Calculated properties

formula; space group; case; functional; remark; result; experiment
WMo3S4Se4; P3m1; -; r²SCAN+D3(BJ); -; theoretical Eg^dir 1.004 eV; -
TaWS2Se2; P-6m2; -0.8% uniaxial strain along [11-20]; PBE+D3(BJ); -; cell volume per atom 19.2 A^3/atom; -
ZnO; P42/mnm; -; revPBE+D3(BJ); doubtful; εs 9.7; ZnO (hexagonal, P63mc): static permittivity = 8.2
AgCu₃O₂; R-3m; -; SevenNet-l3i5 (machine-learned potential); doubtful: it relaxed to a cell whose proportions differ from the given one's by over 8%; cell volume per atom 14.5 A^3/atom; -
IrNi₃GeSi₃; Pm; (001) biaxial strain, ε∥ = +1.5%, ε⊥ = 0; PBEsol; -; "N(E) within ~0.2 eV of EF 0.289 states/eV per atom; energy relative to the unstrained structure 7.318 meV per atom; direction-averaged in-plane stress σip (positive for tension) 6.128 GPa"; -
Mg2GeO4; Fd-3m; +1% biaxial strain in the (110) plane; PBEsol; -; "density ρ 4.305 g/cc; average distance from each atom to its closest neighbor 1.874 Å; shortest O–X distance (X in the first shell) 1.794 Å; distance from oxygen to the furthest atom in its first coordination sphere 1.797 Å; out-of-plane strain ε⊥ for the (110) orientation -0.594 %"; unstrained Mg2GeO4 (spinel, Fd-3m): density = 4.38 g/cm³
PbCdS₂; P3m1; -; mBJ; -; average electron effective mass 0.55 m0; -
cubic GaN; -; under an applied pressure of 8 GPa; PBEsol; -; εs 9.9; GaN (zincblende, F-43m) at ambient pressure: static permittivity = 9.4 (300 K)
TbZn₂Ga; Fm-3m; -; MACE-MPA-0 (machine-learned potential); -; "longitudinal wave velocity of the polycrystalline aggregate 2.775 km s⁻¹; transverse sound velocity vt of the polycrystalline aggregate 0.778 km s⁻¹; elastic Debye temperature θD 100.2 K"; -
ordered Cd₀.₈Mg₀.₂Te; Imm2; -; MACE-MPA-0 (machine-learned potential); -; incompressibility 33 GPa; -
Pb₂HfTiO₆; Pmm2; -; PBEsol; doubtful: it includes the strain energy of another functional's geometry; formation enthalpy -2.48 eV per atom; -
ordered Mg₀.₅Zn₀.₅Se; P4/mmm; -; PBE; doubtful; N(E) within ~0.2 eV of EF 0.139 states/eV per atom; -
Sr₂ZrPbO₆; P4/m; -; MACE-MPA-0 (machine-learned potential); -; formation enthalpy -2.61 eV per atom; -
CdZnSeTe; P3m1; -3% uniaxial strain along [1-100]; HSE06+D3(BJ); -; theoretical Eg^dir 1.451 eV; -
GeTiO₃; R-3; -; rev-vdW-DF2; -; cell volume per atom 14.1 A^3/atom; -
Sb₂SiO₅; Cmc2₁; -; PBE; -; cell volume per atom 14.1 A^3/atom; -